DFT results

When Ti4CoZn in P4/mmm, #123 is calculated with r2SCAN, the bulk modulus K is 130 GPa.
When Sr2ZnGaN in P21/m is calculated with r2SCAN, the bulk modulus K is 43 GPa.